Simulation summary

hcp palladium(10-10), 11.8 Å thick film by MEAM (force field) → E_surf 1.4 J/m²; vs measured: Pd (fcc, Fm-3m): mean surface energy 2.1 J/m²
Al6Ni5Pd(0 0 1) in C2/m, no. 12, 18.4 Å thick film by BLYP (remark: doubtful: it includes the strain energy of another functional's geometry) → E_surf 1.0 J/m²